Calculated properties

formula, space group, theory, result, experiment
Co₂₃Rh₂₄PdAs₂₄, #6, DFT (r2SCAN), density 10.15 g/cc; E_compound − E_competing phases 120 meV atom⁻¹; cohesive energy Ec 4.59 eV/atom; N(EF) 0.52 per eV per atom, -
Ni₃Sn₄, #12, DFT (PBEsol), density 8.84 g/cc; E_compound − E_competing phases -15 meV atom⁻¹; N(EF) 0.40 per eV per atom, density = 8.64 g/cm³
Co₅Al, #189, DFT (r2SCAN), density 8.05 g/cc; E_compound − E_competing phases 106 meV atom⁻¹; cohesive energy Ec 4.59 eV/atom; N(EF) 0.53 per eV per atom, -
CsCeS₂, #166, DFT (r2SCAN), density 4.36 g/cc; E_compound − E_competing phases -138 meV atom⁻¹; cohesive energy Ec 4.77 eV/atom, -
MgHgSi2P4, I-4, r2SCAN+rVV10, density 4.05 g/cc; cohesive energy Ec 3.63 eV/atom, -
TlCu₄Te₃, #123, DFT (r2SCAN), density 7.66 g/cc; E_compound − E_competing phases 37 meV atom⁻¹; cohesive energy Ec 3.17 eV/atom; N(EF) 0.27 per eV per atom, -
HfTa₃Ga₂, #42, DFT (r2SCAN), density 13.75 g/cc; E_compound − E_competing phases 20 meV atom⁻¹; N(EF) 0.51 per eV per atom, -
ScV₃O₉, #15, DFT (r2SCAN), density 2.66 g/cc; E_compound − E_competing phases -3 meV atom⁻¹; cohesive energy Ec 6.14 eV/atom, -
MgFeGaO4, P4122, r2SCAN+U, density 4.90 g/cc; E_compound − E_competing phases 9 meV atom⁻¹, -
SrTi5O11, P21/c, DFT (r2SCAN), density 4.22 g/cc; E_compound − E_competing phases 8 meV atom⁻¹; cohesive energy Ec 6.68 eV/atom, -
Ca16FeSi7O32, P1, DFT (r2SCAN), density 3.37 g/cc; E_compound − E_competing phases 25 meV atom⁻¹; cohesive energy Ec 6.09 eV/atom, -
Ag₁₆Zn₈SnSi₇O₃₂, #1, r2SCANh, density 6.06 g/cc; E_compound − E_competing phases 27 meV atom⁻¹, -
LaMg2Cu9, P63/mmc, DFT (r2SCAN), density 7.14 g/cc; E_compound − E_competing phases -14 meV atom⁻¹; cohesive energy Ec 3.68 eV/atom; N(EF) 0.38 per eV per atom, -
ThGa2, I41/amd, DFT (r2SCAN), density 9.27 g/cc; E_compound − E_competing phases -102 meV atom⁻¹; cohesive energy Ec 4.61 eV/atom; N(EF) 0.13 per eV per atom, -
alpha-CoV2O6, C2/m, r2SCAN+U+rVV10, density 4.39 g/cc; E_compound − E_competing phases -14 meV atom⁻¹, -
SbSe₂, #12, r2SCAN+rVV10, density 5.64 g/cc; E_compound − E_competing phases -2 meV atom⁻¹; cohesive energy Ec 2.98 eV/atom, -
LaY₇O₁₂, #15, r2SCAN+rVV10, density 5.20 g/cc; E_compound − E_competing phases 15 meV atom⁻¹; cohesive energy Ec 7.32 eV/atom, -
BaCu₂O₂, #141, DFT (r2SCAN), density 5.97 g/cc; E_compound − E_competing phases -4 meV atom⁻¹; cohesive energy Ec 4.58 eV/atom, -
Hf₄ZrN₄, #87, r2SCAN+rVV10, density 12.33 g/cc; E_compound − E_competing phases 45 meV atom⁻¹; cohesive energy Ec 7.57 eV/atom; N(EF) 0.42 per eV per atom, -
V6SiSb, Pm-3, DFT (r2SCAN), density 6.84 g/cc; E_compound − E_competing phases 25 meV atom⁻¹; cohesive energy Ec 4.75 eV/atom; N(EF) 1.06 per eV per atom, -
Bi₃RuO₇, #20, DFT (r2SCAN), density 8.90 g/cc; E_compound − E_competing phases 14 meV atom⁻¹; cohesive energy Ec 4.24 eV/atom, -
Fe₃CoB₄, #38, DFT (r2SCAN), density 7.01 g/cc; E_compound − E_competing phases 23 meV atom⁻¹; cohesive energy Ec 5.68 eV/atom; N(EF) 0.36 per eV per atom, -
Fe₄Ir, #87, DFT (r2SCAN), density 11.08 g/cc; E_compound − E_competing phases 5 meV atom⁻¹; N(EF) 0.44 per eV per atom, -
Zn₄Cr₃Sb(P₂O₇)₄, #1, hybrid DFT (HSE06), density 3.71 g/cc; E_compound − E_competing phases 79 meV atom⁻¹, -